Simulation summary

PBEsol gives InGa4AlAs3N3 (P1) an energy of mixing from InGa4AlN6 and InGa4AlAs6 in the P3 structure of 180.6 meV/atom.